First-principles data

At the r²SCAN level, Pt₂FeV (100) (Pmmn, No. 59) (film thickness 8.6 Å) (remark: doubtful: it includes the strain energy of another functional's geometry) shows a surface energy per unit area of 1.90 J/m². At the PET-OMat-S+D3(BJ) (machine-learned potential) level, GaBP₂ (112̄0) (P3m1, No. 156) (film thickness 8.7 Å) shows a surface energy per unit area of 0.72 J/m².